Simulation summary

Q: What does r2SCAN ΔSCF give for the N_{S}–V_{S} center in 2H-tungsten(IV) sulfide (P63/mmc, No. 194) (2H polytype, at the measured lattice, charge -1, atom: W with 1 N at 1.99 Å and 4 S at 2.39 to 2.41 Å, 2.0 Å from the defect) (remark: such values missed their lab check, which had only other elements)?
A: The W 4f core-level shift relative to the perfect crystal is -0.49 eV, the W 4f initial-state CLS vs. defect-free bulk is -0.47 eV and the final-state relaxation contribution to the W 4f BE shift from the perfect-lattice value is -0.02 eV.

Task: estimate the PBEsol ΔSCF on r2SCAN geometries result for Ti on W's site in 2H-WSe2 (P63/mmc) (2H polytype, at the measured lattice, charge -2, atom: W with 6 Se at 2.52 to 2.53 Å, 3.3 Å from the defect) (remark: such values missed their lab check, which had only other elements).
Answer: W 4f core-level shift relative to the perfect crystal -0.85 eV

Q: What does PBEsol ΔSCF on r2SCAN geometries give for a W atom (bonded to 2 O at 2.13 to 2.17 Å, 1 Cl at 2.44 Å and 7 W at 2.62 to 3.27 Å; bonded to the added Cl; in the electrode's outer plane that the polarization points towards) at Cl on O's site (1.5 Å into the orthorhombic Hf0.5Zr0.5O2 from the electrode's outer plane that the polarization points towards) in a stack of orthorhombic Hf0.5Zr0.5O2 between W(001) electrodes with 6.0 more O per nm² (remark: atoms' shifts narrowly missed their lab check; one small model of the interface; the stack has a lower, rebuilt form; includes a wider rearrangement of the stack)?
A: The E_B(W 4f, with defect) − E_B(W 4f, same atom without defect) is -0.19 eV, the contribution of initial-state effects to the tungsten 4f XPS shift compared with the same atom without the defect is -0.27 eV and the final-state contribution to the W 4f core-level shift relative to the same atom without the defect is 0.08 eV.

Task: estimate the r2SCAN ΔSCF result for a W atom (bonded to 1 O at 2.06 Å and 10 W at 2.69 to 3.25 Å; bonded to the added O; 4.4 Å into the electrode from the electrode's outer plane) at interstitial O (3.3 Å into the electrode from the electrode's outer plane) in a stack of amorphous Al2O3 between W(110) electrodes with 6.2 more O per nm² (remark: atoms' shifts narrowly missed their lab check; one small model of the interface; the stack has a lower, rebuilt form).
Answer: E_B(W 4f, with defect) − E_B(W 4f, same atom without defect) 0.22 eV

Q: What does PBEsol ΔSCF on r2SCAN geometries give for the W_{In}–O_{i} center in InGaZnO4 (indium gallium zinc oxide) (P2/m, No. 10) (Ga and Zn ordered in rows, charge +3, on the In site with 6 O at 2.17 to 2.23 Å and the O site with 1 Ga at 1.94 Å and 3 In at 2.21 to 2.23 Å, atom: W with 7 O at 1.88 to 2.24 Å, part of the defect) (remark: such values missed their lab check, which had only other elements; less sure, as charge may have moved towards the hole)?
A: The W 4f binding energy minus that of tungsten substituting for gallium in charge state +3 is -0.24 eV.

Q: What does HSE06 ΔSCF on r2SCAN geometries give for the W_{Hf}–V_{Hf} center in HfZrO4 (hafnium zirconate) (Pc, No. 7) (polar orthorhombic phase, Hf and Zr in alternate (001) planes, charge -2, atom: W with 7 O at 1.77 to 2.23 Å, part of the defect) (remark: such values missed their lab check, which had only other elements)?
A: The W 4f binding energy minus that of tungsten substituting for hafnium in charge state +2 is -0.71 eV.